{"compound": "Rb₂NbCl₆", "space_group": "Fm-3m", "system": "bismuth replacing niobium (BiNb), sublattice concentration 1/4", "method": "r²SCAN+SOC", "substitution energy [eV]": 1.8}
{"compound": "Y3Zn9Al2", "space_group": "C2/m", "system": "Pb substituting for Al, 1 in 4", "method": "PET-OMAD-S (machine-learned potential)", "substitution energy [eV]": 0.7}
{"compound": "Hf₇TiC₈", "space_group": "C2/m", "system": "zirconium replacing hafnium (ZrHf) (site 4 of 4), sublattice concentration 1/14", "method": "HSE", "substitution energy [eV]": 0.1}
{"compound": "Y₅Se₅S₂", "space_group": "C2/m", "system": "tellurium replacing sulfur (TeS), sublattice concentration 1/6", "method": "PET-OMat-S (machine-learned potential)", "substitution energy [eV]": 1.5}
{"compound": "Sc₄C₂SSe", "space_group": "P-6m2", "system": "nitrogen replacing carbon (NC), sublattice concentration 1/8", "method": "GGA-PBEsol", "substitution energy [eV]": -2.7}
{"compound": "ScAl₂CNO", "space_group": "R-3m", "system": "lanthanum replacing scandium (LaSc) (next to 6 C), sublattice concentration 1/6", "method": "r²SCAN", "remark": "doubtful", "substitution energy [eV]": 3.6}
{"compound": "Ag₂GeSiTe₄", "space_group": "Fmm2", "system": "gallium replacing germanium (GaGe), sublattice concentration 1/4", "method": "r²SCAN", "substitution energy [eV]": -0.5}
{"compound": "Zn₃Al₂Sn₃N₈", "space_group": "P-4", "system": "scandium replacing aluminum (ScAl) (site 2 of 2), sublattice concentration 1/4", "method": "LDA", "remark": "doubtful: it includes the strain energy of another functional's geometry", "substitution energy [eV]": -0.3}